DFT results

BiLiSi2O6 (space group #146) was studied in DFT (PBEsol), where its energy of formation equals -2.2 eV per atom. Within optB86b-vdW, NiPt7 (space group #225) is found to have a density of states within about 0.2 eV of the Fermi level of 1.688 states/eV per atom, a spin polarisation near the Fermi level of -24.73 % and a largest spin moment on one atom of 0.857 μB. MgNa2Br2Cl2 (space group #139) was studied in DFT (r2SCAN), where its calculated smallest direct gap equals 4.753 eV. Within DFT (r2SCAN), Bi2CuAuO2Se2 (space group #115) is found to have a volume of 18 Å³ per atom.